Calculated properties

## C12Cl8N4S2 (space group C2/m, no. 12), at a pressure of 2 GPa
HISS results
theoretical band gap: 1.42 eV

## Fe2Si (space group P4/mmm, no. 123), spins antiparallel between neighbouring (110) planes
r2SCAN-L results
theoretical band gap: 0.00 eV

## BaSrZr2O6 (space group R3m), at 10 GPa
PBEsol results
remark: doubtful: the cell's symmetry or starting geometry may have kept it from a lower structure
theoretical band gap: 3.35 eV

## IF5 (space group Cmc21, no. 36), at a pressure of 2 GPa
r2SCAN+D3(BJ) results
theoretical band gap: 5.04 eV

## Ti3Y4O12 (space group R-3, no. 148)
PBEsol results
theoretical band gap: 2.84 eV

## SrTiH4 (space group R-3m), at 8 GPa
HSE06 results
theoretical band gap: 0.00 eV

## Pt9CoW2 (space group P4/mmm, no. 123)
HISS results
theoretical band gap: 0.00 eV

## Ga2STe2 (space group Imm2, no. 44), ε_biax = +1.5% in the (100) plane
HLE17 results
theoretical band gap: 1.83 eV